Simulation summary

amorphous In-Zn oxide (In:Zn = 1:5), O atom (bonded to 5 Zn; to 4 Zn without the defect; 3.60 Å from the defect) at interstitial H (charge -1; as a hydroxyl; nearest metals Zn at 2.5 Å, Zn at 2.5 Å, Zn at 2.5 Å, Zn at 2.6 Å and Zn at 3.1 Å) by HSE06 on r2SCAN geometries (remark: such values missed their lab check; a learned potential made the glass; it may ionize in a larger cell; metals trap two of the electrons, and in HSE06 such forms are almost never as stable as charge +1) -> ¹⁷O quadrupole coupling constant (C_Q) 2.56 MHz
reaction Ni(dmap)2* → Ni(dmap)* + dmap* on Al/Ni-terminated NiAl(110) precovered with 1.2 dmap per nm², 1.64 nm² cell, dmap: 1-dimethylamino-2-propoxide by rev-vdW-DF2 (remark: the layer has a lower arrangement that the search missed; the search may have missed a lower arrangement of the layer; DFT didn't follow the whole path) -> breaking Ni-O bond distance at the TS 2.06 Å, ν‡ (magnitude of the imaginary frequency, fixed slab) 16 cm⁻¹, q_ads(TS), net Bader charge -1.08 e, ZPE correction to the forward barrier -0.05 eV
amorphous oxide with a metal composition of In:Ga:Zn = 3:1:1, O atom (bonded to 2 In, 1 Ga and 1 Zn; 2.62 Å from the defect) at an O vacancy (charge +2; the missing O was bonded to 2 In and 2 Zn; nearest metals Zn at 2.2 Å, In at 2.5 Å, Zn at 2.6 Å, In at 2.7 Å and Zn at 3.6 Å) by DFT (r2SCAN) (remark: such values missed their lab check; a learned potential made the glass) -> ¹⁷O quadrupole coupling constant (C_Q) 3.96 MHz, quadrupolar asymmetry 0.53
GeSe (amorphous), reaction Ge-Se + NH3 → Ge-NH2 + H-Se of one molecule with one Ge-Se bond, at one Ge–Se bond taken as typical, 2.4 Å long and at 96° to the leaving atom's other bond, attacked Ge coordinated to 2 Se and 2 Ge, leaving Se to 2 Ge by r2SCAN on r2SCAN+rVV10 geometries (remark: not checked against measurements; a learned potential made the glass; other bonds change too) -> energy of the molecular precursor state relative to the gas-phase molecule plus the empty glass 0.11 eV
monoclinic ZrO2 (space group P21/c), Ga on Zr's site, net spin 1 μB at charge 0 and 0 μB at charge -1 by DFT (r2SCAN) (remark: the same atoms are lower as another defect) -> mass-weighted lattice relaxation ΔQ between the 0 and -1 charge states 2.38 amu^½ Å, maximum atomic displacement between charge states 0 and -1 0.17 Å
o-Hf0.5Zr0.5O2(100)/a-SiO2 heterostructure, Zr atom (bonded to 6 O at 1.99 to 2.79 Å and 1 Cl at 2.50 Å; bonded to the added Cl; 1.5 Å into the orthorhombic Hf0.5Zr0.5O2 from the interface) at an O vacancy with added Cl (charge +1; 0.1 Å into the amorphous SiO2 from the interface) in a stack by PBEsol ΔSCF on HSE06 geometries (remark: atoms' shifts narrowly missed their lab check; one small model of the interface; the alloy is an ordered stand-in) -> Zr 3d core-level shift from the average line within undefected orthorhombic-phase Hf0.5Zr0.5O2 0.30 eV, ground-state part of the Zr 3d core-level binding-energy shift vs. the average line in pristine orthorhombic Hf0.5Zr0.5O2 0.26 eV, total minus initial-state Zr 3d binding-energy shift, both referenced to the average inside orthorhombic Hf0.5Zr0.5O2 without the defect 0.04 eV
hydrogen interstitial defect in amorphous In-Ga-Zn oxide of metal composition In:Ga:Zn = 5:1:6, mean over samples by HISS + transition-state theory with r2SCAN prefactors (remark: a learned potential made the glass; the activation energy is too high, to judge by measurements) -> lg(D / cm² s⁻¹) at 100 °C, Fermi level at EC, with trapping at charge -1 -16.4, lg(D / cm² s⁻¹) at 200 °C, Fermi level at EC, with trapping at charge -1 -13.1
Si-O bond breaking by H2O, with assistance from H3PO4, in the water-solvated Si(OSiH3)2F-OSiH3 cluster model of SiO2, 1 M etchant, 3 more waters treated explicitly, associative channel by PBE0-D3(BJ)/SMD//B3LYP-D4 (remark: this method missed its lab check) -> Gibbs free energy of the third intermediate (adduct) relative to the separated reactants at 25 °C 53.3 kJ mol⁻¹
α-antimony tritelluride, Co at the Sb position, using elemental reference phases for the atomic chemical potentials by rev-vdW-DF2 with HSE06 band edges (remark: an unsure finite-size correction; not checked against measurements) -> formation energy with the Fermi level at midgap 0.86 eV, most stable charge state with the Fermi level at midgap 0.00 e
SiBr3CH3/HfSi(210) (Si termination, lattice parameters b < c < a) by detailed balance with unit sticking on r2SCAN+rVV10//rev-vdW-DF2 (remark: the same calculation in rev-vdW-DF2 missed its lab check on binding energies) -> log10 k_des (s⁻¹) at 200 °C 7.7, log10 k_des (s⁻¹) at 300 °C 9.2, log10 k_des (s⁻¹) at 400 °C 10.2
the reaction Rh(acac)3* → Rh(acac)2* + acac* on Rh(111) precovered with 3.8 CO per nm², 1.57 nm² cell, acac: acetylacetonate by harmonic transition-state theory on r2SCAN+rVV10//rev-vdW-DF2 (remark: the same calculation in rev-vdW-DF2 missed its lab check on clean surfaces' barriers; the energy of spin polarization is rev-vdW-DF2's; any barrier to entering the layer is left out; DFT didn't follow the whole path; the slab's lower magnetic state isn't used; may be too fast, as any rise to the separated fragments isn't counted) -> base-10 logarithm of the reaction probability per incident gas molecule at 300 °C, if not blocked by the layer 0.0
(0001)-oriented α-Al2O3 with a hydroxylated surface (15.3 bridging OH sites/nm²), band of the Al-O stretch of OH bonded to two Al (2 modes per cell) at the reacting site after the step O-SiMe3* + ZnEt2 → O-ZnEt* + SiMe3Et (earlier: SiMe3(NMe2) binds at O-H and loses NMe2 as HNMe2), cell area 1.4 nm² by DFT-PBEsol (remark: not checked against measurements; another conformer than in r2SCAN+rVV10; the product may have lower forms; less sure, as it couples to atoms that were held; rough, from few k-points) -> IR intensity per cell summed over both in-plane directions 410 km/mol
Mo3Si (space group Pm-3n), Pd migration by the interstitial mechanism by PBEsol on r2SCAN geometries (remark: not checked against measurements) -> activation energy for migration in three dimensions 1.37 eV, transition-state solution energy of Pd, highest saddle, vs. elemental bulk Pd 7.26 eV
amorphous In-Ga oxide (In:Ga = 1:2), O atom (bonded to 1 In and 2 Ga; 2.33 Å from the defect) at an O vacancy holding two H (charge +2; as one H on metal and a hydroxyl; the missing O was bonded to 2 In and 1 Ga; nearest metals Ga at 1.9 Å, In at 2.7 Å, Ga at 3.0 Å, Ga at 3.2 Å and In at 3.4 Å) by HSE06 on r2SCAN geometries (remark: such values missed their lab check; a learned potential made the glass) -> ¹⁷O quadrupole coupling constant (C_Q) 4.74 MHz
amorphous In-Ga-Zn oxide (In:Ga:Zn = 3:2:1), Ga atom (bonded to 3 O and 1 H; to 4 O without the defect; 1.68 Å from the defect) at an O vacancy holding one H (charge -1; as H on metal; the missing O was bonded to 2 In and 2 Ga; nearest metals Ga at 1.7 Å, Ga at 1.9 Å, In at 2.9 Å, In at 3.4 Å and In at 3.4 Å) by HSE06 on r2SCAN geometries (remark: such values missed their lab check; a learned potential made the glass; it may ionize in a larger cell; metals trap two of the electrons, and in HSE06 such forms are almost never as stable as charge +1; includes a lasting rearrangement of the glass) -> gallium-71 quadrupolar coupling C_Q -24.6 MHz
aqueous-phase Si–Cl bond cleavage by H2O in a Si(SiH3)3–Cl cluster representing silicon after halogen etching, associative mechanism, in pure water, 4 extra water molecules treated explicitly by ωB97M-V/SMD//B3LYP-D4 (remark: this method missed its lab check) -> ΔG of the reactant complex vs. separated reactants (25 °C) 24.4 kJ mol⁻¹, free energy of the Si–O bond-forming transition state TS1 relative to the isolated reactants at 25 °C 27.8 kJ mol⁻¹, ΔG(INT) vs. separated reactants (adduct, 25 °C) 21.5 kJ mol⁻¹, Gibbs free energy ΔG at 25 °C of the second transition state, in which the Si–Cl bond breaks and H is transferred, referenced to infinitely separated reactants 22.3 kJ mol⁻¹, G_rel of the product complex (25 °C, reference: infinitely separated reactants) 10.4 kJ mol⁻¹
the aqueous reaction SiF3(SiF3) + H2O → SiHF3 + SiF3(OH), undissociated molecules at 1 mol/L in pure water, no explicit solvent by LC-ωPBE-D3(BJ)/SMD//B3LYP-D4 (remark: checked against only a few measurements) -> ΔG_rxn at 25 °C -141.4 kJ mol⁻¹
O vacancy near the SiO2/4H-SiC(11-20) interface, 5.0 Å into the amorphous SiO2 from interface 1, total charge 0, reaction: Si-Si + H2 → Si-H + H-Si by r2SCAN + transition-state theory with a kT/h prefactor (remark: one path at one site in one model; not checked against measurements) -> decadic logarithm of the forward rate constant in 1/s, corrected for zero-point energy, at 125 °C -11.4, decadic logarithm of the forward rate constant in 1/s, corrected for zero-point energy, at 400 °C -1.3, log10(k_reverse [s⁻¹]) at 125 °C, incl. ZPE -23.4, log10(k_reverse [s⁻¹]) at 400 °C, incl. ZPE -8.3
pristine NiSi(010) in the Pnma setting with b as the smallest lattice parameter, C atom (bonded to H, 2 C and Ru; one of 4 alike) of intact adsorbed Ru(EtCp)2, surface coverage 0.44 nm⁻² by PBEsol ΔSCF on r2SCAN+rVV10 geometries (remark: not checked against measurements; the thin slab distorts; the surface is metastable, as it has a lower form; partly dissociated, with a bond stretched by over 18%) -> core-level C 1s binding-energy shift (relative to C bonded to H, 2 C and Ru in gaseous Ru(EtCp)2, a mean over 4 such atoms, after adding the adsorbate-free surface's work function) -0.44 eV
S-site Mg in free-standing 2H-MoS2 single layer by r2SCAN+rVV10 (remark: such values missed their lab check) -> trap level Et − Ev (2+/+) -0.57 eV, trap depth Ec − Et (2+/+) 2.34 eV, ε(+2/+1) − E_vac -6.73 eV, trap level Et − Ev (+/0) 0.44 eV, trap depth Ec − Et (+/0) 1.32 eV, ε(+1/0) − E_vac -5.72 eV
the reaction SiClI* → SiCl* + I* on Co/Si-terminated CoSi2(110) by harmonic transition-state theory on optB88-vdW//rev-vdW-DF2 (remark: the same calculation in rev-vdW-DF2 missed its lab check on barriers) -> log10 k_fwd (s⁻¹) at 200 °C 10.2, log10 k_fwd (s⁻¹) at 300 °C 10.6, log10 k_fwd (s⁻¹) at 400 °C 10.9, log10 of the reverse reaction rate per site in s⁻¹ at unit coverages and 300 °C 6.3
wurtzite gallium(III) nitride (space group P63mc), pair made of F at the N position and Mn at the Ga position, charge +1, spin 5/2, about Cs symmetry, nucleus: Ga with 4 N at 1.92 to 1.96 Å, 3.08 Å from the atom with the most spin, mean of 2 alike by PBEsol on HSE06 geometries -> atomic spin population (Voronoi partitioning) 0.013 electrons
(100) surface of TiN, bare before 8.4 N per nm² were replaced by O, recoil ejection of TiO from the surface, kick away from the surface along its normal, on TiO as a whole incl. bridging ligands, 2 Ti-N, 2 Ti-O and 4 O-Ti anchoring bonds, Ti 0.36 Å below the topmost atom, 0.71 nm² cell, 0 K by r2SCAN molecular dynamics (remark: not checked against measurements) -> estimated final outward KE of escaped TiO following a recoil of 10.32 eV 0.13 eV, estimated final outward KE of escaped TiO following a recoil of 12.25 eV 2.57 eV, estimated final outward KE of escaped TiO following a recoil of 15.35 eV 5.81 eV
hafnium zirconate (space group P-1), Pt at the Zr position, alloy with an ordered atomic arrangement by hybrid DFT (HSE06) (remark: spin-orbit coupling matters here, and is left out; less sure for a partly filled d or f shell; the carriers may be the host's own; a charge may not be stable; the host's gap may be too narrow) -> trap level Et − Ev (2+/+) 0.32 eV, trap depth Ec − Et (2+/+) 5.13 eV